According to a collision-limit estimate on r²SCAN-D4//PBE0-D3(BJ), the gas-phase reaction TaCl4(NHtBu) → TaCl4 + NHtBu (remark: not checked against measurements) has an upper limit of log10 k∞ (k∞ in s⁻¹) at 200 °C of -15.0, an upper limit of log10 k∞ (k∞ in s⁻¹) at 300 °C of -8.9 and an upper limit of log10 k∞ (k∞ in s⁻¹) at 400 °C of -4.7.